First-principles data

| formula | space group | system | theory | remark | static k value | experiment |
|---|---|---|---|---|---|---|
| Al4Ga2SbAs5 | R3, rhombohedral | - | DFT-PBEsol | doubtful | 13.3 | - |
| MgAl2SnO6 | R3, rhombohedral | - | DFT-r2SCAN | - | 10.6 | - |
| Ga2O3 | Pbcn | +2% biaxial strain in the (100) plane | DFT-PBEsol | - | 17.3 | unstrained Ga2O3 (β, monoclinic, C2/m): static permittivity = 10 |
| Mg2S3O | P2_1, monoclinic | - | DFT-r2SCAN | - | 11.8 | - |